Compound; Symmetry; System; Theory; DOS near EF (about ±0.4 eV) [states/eV per atom]
Ta5BaO8; P4/m, tetragonal; neutral Ta vacancy defect (Vac_Ta) (4-fold site), 28-atom cell; PBEsol; 0.245